{"compound": "monoclinic CdLi2S2SiTe2", "space_group": "C2", "system": "on the lattice of Li2ZnSiS2Te2", "method": "DFT-PBEsol", "polycrystalline shear modulus in the Voigt-Reuss-Hill approximation [GPa]": 11.97, "Young's modulus (Voigt–Reuss–Hill average) [GPa]": 32.94, "νH": 0.376, "longitudinal sound velocity vl (polycrystalline) [km/s]": 3.745, "shear sound speed (polycrystalline) [km/s]": 1.671}
{"compound": "triclinic C10H12Cl2AgN4O2", "space_group": "P-1", "system": "at 3 GPa", "method": "r2SCAN+D3(BJ)", "maximum distance from N to its first-shell neighbors [Å]": 1.334, "volumetric change [%]": -12.26}
{"compound": "tetragonal Cu2P4SiSn", "space_group": "I-4", "method": "PET-OMat-S (machine-learned potential)", "remark": "without LO-TO splitting", "highest phonon wavenumber at q = 0 (without LO–TO splitting) [cm^-1]": 432}
{"compound": "hexagonal CoPdSi", "space_group": "P63/mmc", "method": "DFT-PBEsol", "density of states within about 0.2 eV of the Fermi energy [states/eV per atom]": 0.607}
{"compound": "Lu2S3", "space_group": "R-3m", "system": "+2% biaxial strain in the (0001) plane, other dimensions held", "method": "MS1", "conduction-band effective mass [mₑ]": 0.66}
{"compound": "tetragonal Bi5Co5V4", "space_group": "I-4", "method": "DFT-r2SCAN", "mean atomic volume [Å^3/atom]": 18.0}
{"compound": "ZnHgAs2P2", "space_group": "P1", "system": "C2 order with 67% unlike pairs", "method": "DFT-PBEsol", "a [Å]": 4.429, "lattice parameter b [Å]": 5.686, "unit-cell parameter c [Å]": 5.968, "calculated density [g/cc]": 6.184, "avg. NN distance rNN [Å]": 2.385}
{"compound": "tetragonal Br2Cl2MgRb2", "space_group": "I4/mmm", "method": "DFT-PBEsol", "single-crystal elastic constant C13 [GPa]": 10.45, "single-crystal elastic constant C33 [GPa]": 36.46, "single-crystal elastic constant C44 [GPa]": 5.03, "νH": 0.300, "longitudinal sound velocity vl (polycrystalline) [km/s]": 3.178, "shear sound speed (polycrystalline) [km/s]": 1.699}
{"compound": "Sc3Cu2Hg", "space_group": "P4/mmm", "method": "DFT-r2SCAN", "single-crystal elastic constant C33 [GPa]": 135.0, "single-crystal elastic constant C44 [GPa]": 57.66, "νH": 0.291, "longitudinal sound velocity vl (polycrystalline) [km/s]": 4.683, "shear sound speed (polycrystalline) [km/s]": 2.541, "Debye characteristic temperature from elastic data [K]": 319.7}
{"compound": "monoclinic Ga2Ru8TaZr5", "space_group": "P2/m", "system": "+1.6% biaxial strain in the (100) plane", "method": "DFT-HSE06", "mean atomic volume [Å^3/atom]": 16.3}
{"compound": "monoclinic Ag2CuNi5Ru4", "space_group": "Cm", "system": "Cm order with 44% unlike pairs", "method": "DFT-PBEsol", "calculated energy gap [eV]": 0.00}
{"compound": "Cr5Si", "space_group": "P-3m1", "system": "on the lattice of Fe5Si", "method": "DFT-r2SCAN", "avg. NN distance rNN [Å]": 2.439, "⟨d⟩ from the Cr site to its 8 NNs [Å]": 2.458}
{"compound": "tetragonal CuN2P", "space_group": "I-42d", "system": "-2.4% uniaxial strain along [001]", "method": "DFT-PBEsol", "calculated Eg^dir [eV]": 1.964}
{"compound": "β-dimagnesium silicate", "method": "DFT-r2SCAN", "calculated energy gap [eV]": 5.57, "observed": "Mg2SiO4 (forsterite, Pnma): band gap = 8.7 eV (300 K, normal-incidence specular reflectance)"}
{"compound": "orthorhombic ClSY", "space_group": "Pmmn", "method": "GLLB-SC", "remark": "doubtful", "conduction-band effective mass [mₑ]": 1.54}
{"compound": "tetragonal AlGa3La12", "space_group": "P4/mmm", "method": "DFT-r2SCAN", "density of states within about 0.4 eV of the Fermi energy [states/eV per atom]": 1.112}
{"compound": "trigonal NpH3 (neptunium trihydride)", "space_group": "P-3m1", "system": "+1.2% biaxial strain in the (0001) plane", "method": "MACE-MPA-0 (machine-learned potential)", "remark": "doubtful", "strain energy per atom [meV per atom]": 2.029, "average in-plane stress (tensile positive) [GPa]": 2.674}
{"compound": "triclinic C18H10Te4", "space_group": "P-1", "system": "at 4.5 GPa", "method": "PET-OMat-S+D3(BJ) (machine-learned potential)", "mean atomic volume [Å^3/atom]": 10.4}
{"compound": "tetragonal Al2WZr2", "space_group": "P4/mbm", "method": "DFT-HSE06", "min. optical phonon freq. at Γ (imag. as negative) [cm^-1]": 84.78}
{"compound": "hexagonal BCaCo3Cu", "space_group": "P6/mmm", "system": "+1.5% biaxial strain in the (0001) plane", "method": "rMS-RPBEl", "density of states within about 0.4 eV of the Fermi energy [states/eV per atom]": 0.733, "spin polarization near the Fermi level [%]": -54.66, "largest local spin magnetic moment μ_spin [μB]": 1.026}
{"compound": "Sr2Y4Au4ZnAgIn6", "space_group": "Imm2", "method": "SevenNet-l3i5 (machine-learned potential)", "formation energy per atom [eV atom⁻¹]": -0.62}
{"compound": "orthorhombic As2BIn2N", "space_group": "Imm2", "method": "DFT-r2SCAN", "formation energy per atom [eV atom⁻¹]": 0.01}
{"compound": "Sn5S2SeTe2", "space_group": "C2/m", "method": "DFT-PBEsol", "formation energy per atom [eV atom⁻¹]": -0.37}
{"compound": "orthorhombic Al3HfNiPt2Zr2", "space_group": "Ima2", "method": "SevenNet-l3i5 (machine-learned potential)", "Debye characteristic temperature from elastic data [K]": 200.7}